Computed values

Q: What does HSE06 give for intermetallic BaAl5 [P6/mmm] (remark: without LO-TO splitting)?
A: The maximum zone-center phonon frequency (no LO-TO splitting) is 303 cm-1.

Q: What does rVV10 give for Zr2TiSe3S3 [P1] (at the lattice parameters of HfZr2Se3S3) (remark: without LO-TO splitting)?
A: The maximum zone-center phonon frequency (no LO-TO splitting) is 293 cm-1.

Task: estimate the r2SCAN result for Cu3Au-type Ni3Pt (+2% biaxial strain parallel to (110), zero out-of-plane strain) (remark: without LO-TO splitting).
Answer: maximum zone-center phonon frequency (no LO-TO splitting) 251 cm-1

Task: estimate the HSE06 result for intermetallic Ni2Sn3 [P-3m1] (remark: without LO-TO splitting).
Answer: maximum zone-center phonon frequency (no LO-TO splitting) 174 cm-1

Q: What does PBEsol give for CrB-type TaB ([100], [010] shear strain component = +3%) (remark: without LO-TO splitting)?
A: The maximum zone-center phonon frequency (no LO-TO splitting) is 611 cm-1.

Task: estimate the PET-OMat-S (machine-learned potential) result for ordered In0.5Ga0.5B2N3 [Cm] (remark: without LO-TO splitting).
Answer: maximum zone-center phonon frequency (no LO-TO splitting) 1286 cm-1

Q: What does r2SCAN give for SnPb3S3Se [R3m] (remark: without LO-TO splitting)?
A: The maximum zone-center phonon frequency (no LO-TO splitting) is 231 cm-1.

Q: What does HSE12s give for TaV3P2 (tantalum vanadium phosphide) [I4mm] (remark: without LO-TO splitting)?
A: The maximum zone-center phonon frequency (no LO-TO splitting) is 472 cm-1.

Q: What does rVV10 give for W3SSe5 [P3m1] (at the lattice parameters of Zr3SSe5) (remark: without LO-TO splitting)?
A: The maximum zone-center phonon frequency (no LO-TO splitting) is 256 cm-1.

Task: estimate the PBEsol result for MgCu2SnSe4 (magnesium copper tin selenide) [I-4] ([110], [001] shear strain component = +1.5%) (remark: without LO-TO splitting).
Answer: maximum zone-center phonon frequency (no LO-TO splitting) 281 cm-1

Task: estimate the PBEsol result for CuLa2LiO2S2 [P-4m2] (remark: without LO-TO splitting).
Answer: maximum zone-center phonon frequency (no LO-TO splitting) 482 cm-1

Task: estimate the r2SCAN result for ordered Hg0.25Mg0.75Se0.75Te0.25 [P3m1] (ε_biax = -2.4% in the (11-20) plane) (remark: without LO-TO splitting).
Answer: maximum zone-center phonon frequency (no LO-TO splitting) 296 cm-1

Task: estimate the PBEsol result for intermetallic CoRu7 [Fm-3m] (remark: without LO-TO splitting).
Answer: maximum zone-center phonon frequency (no LO-TO splitting) 220 cm-1

Task: estimate the r2SCAN result for Cd2Au3Si [R-3m] (on the lattice of Cd2Ni3Si) (remark: without LO-TO splitting).
Answer: maximum zone-center phonon frequency (no LO-TO splitting) 595 cm-1

Q: What does PBEsol give for ordered Ga0.75Al0.25P0.25As0.75 [Pmm2] (ε_biax = -1.5% in the (001) plane) (remark: without LO-TO splitting)?
A: The maximum zone-center phonon frequency (no LO-TO splitting) is 420 cm-1.

Task: estimate the PBEsol+D3 result for K2NaAuO (potassium sodium gold oxide) [P4/mmm] (remark: without LO-TO splitting).
Answer: maximum zone-center phonon frequency (no LO-TO splitting) 414 cm-1